Calculated properties

We ran AM05 on WC-type HfS and found that its mean density of states in a window of roughly ±0.4 eV centred on EF is 0.127 states/eV per atom.